monoclinic Sr2Te3Se3 in Cm / r2SCAN+rVV10 / calculated band gap 1.13 eV
orthorhombic Ag2Te3 in Immm, (010) face, 8.7 Å thin film / DFT-r2SCAN / calculated band gap 0.00 eV
orthorhombic ZrInSb2 in Amm2, (010) face, 5.9 Å thin film / DFT-HSE06 / calculated band gap 0.00 eV
tetragonal Y2ScGe2 in P4/mbm, (100) face, 10.9 Å thin film / DFT-HSE06 / calculated band gap 0.00 eV
monoclinic Ga3SiCN3 in Pm / B3LYP / calculated band gap 4.30 eV
Mg5In2Sn2, (001) thin film, ~12 Å thick, indexed on the ordered crystal's axes, outermost In replaced by Ga / HISS / calculated band gap 0.00 eV
Zr3GeS2Se6 in P1 / HSE06+D3(BJ) / calculated band gap 0.00 eV
tetragonal TiTa5Pt2 in P-4m2 / DFT-r2SCAN / calculated band gap 0.00 eV
orthorhombic Pt6CuAgZn in Fmm2 / AM05 / calculated band gap 0.00 eV
LiCaAs, (001) thin film, approximately 8 Å thick, with Ba on the outermost Ca sites / HISS / calculated band gap 0.87 eV
tetragonal SmRh2Ge2 in I4/mmm, (100) face, 4.1 Å thin film / HISS / calculated band gap 0.00 eV
tetragonal Ba12Al2Zn in I4/m / HSE12s / calculated band gap 0.00 eV
tetragonal MgNi4As2 in P42/mnm, (001) face, 3.7 Å thin film / DFT-HSE06 / calculated band gap 0.00 eV
BaZnAl3 in I-4m2, (100) surface, 11.2 Å film / DFT-HSE06 / calculated band gap 0.00 eV
hexagonal Lu3Ni2PdPb3 in P-62m / DFT-HSE06 / calculated band gap 0.00 eV
CaInF6, (001) thin film, approximately 13 Å thick, with Cl on the outermost F sites / DFT-PBEsol / calculated band gap 0.00 eV